DFT results

PBEsol run on CaLa2OSn in P4/mmm, No. 123 finished: formation energy = -1.58 eV per atom
PBEsol run on Ta5Re in P4/mmm (remark: without LO-TO splitting) finished: top zone-centre optical mode = 191 cm^-1
LDA+SOC run on Fe3Al in Fm-3m finished: theoretical bandgap energy = 0.00 eV [lab value: band gap 0 eV (metallic, no gap)]
r2SCAN run on Au3PdZr2 in P4mm, No. 99 (remark: without LO-TO splitting) finished: top zone-centre optical mode = 209 cm^-1
LDA run on Ge2IrSr in R-3m, No. 166 finished: bulk modulus K = 92 GPa
PBEsol run on Ti4O in Pm-3m finished: electronic density of states near the Fermi level (within about 0.2 eV) = 0.771 states/eV per atom, Voigt–Reuss–Hill shear modulus = 87.54 GPa, Young's modulus (Voigt–Reuss–Hill average) = 222.7 GPa, elastic constant C11 = 261.9 GPa, elastic constant C12 = 113.4 GPa, elastic constant C44 = 97.73 GPa
LDA run on Al4Ga3P7 in R3m, No. 160 (remark: doubtful: it includes the strain energy of another functional's geometry) finished: formation energy = -0.54 eV per atom
PET-OMat-S (machine-learned potential) run on inverse Heusler CoFe2Ge finished: polycrystalline longitudinal sound velocity = 6.003 km s⁻¹, transverse wave speed c_T in a polycrystalline solid = 3.122 km s⁻¹, elastic-constant Debye temperature T_D = 458.6 K